crystal	symmetry	method	crystal density [g/cc]	energy relative to competing phases [meV/atom]	cohesive energy E_c [eV/atom]
Zn2GeO3	P4/nmm	DFT-r2SCAN	5.66	304	3.82